Calculated properties

monoclinic hafnium oxide, vacancy on the hafnium sublattice (V(Hf)), charge -1, spin 1/2, about C1 symmetry, nucleus: Hf with 7 O at 1.91 to 2.73 Å, 2.73 Å from the atom with the most spin
functional: DD-PBE0 on HSE06 geometries
remark: the state is in doubt; the isotropic part lacks core polarization
A_iso(¹⁷⁷Hf): -4.05 MHz
axial hyperfine constant b of hafnium-177 with A∥ = a + 2b: -0.19 MHz